First-principles data

1. a-InGaZnO<sub>4</sub> with interstitial H, charge -1, as a hydroxyl whose O is bonded to Ga at 2.01 Å, In at 2.18 Å, with the next O 1.73 Å from H: r²SCAN (remark: a learned potential made the glass; this method's wavenumbers just missed their lab check) harmonic O-H stretch wavenumber 3291 cm-1, O-H bond length 0.986 Å, Bader charge of H 0.60 e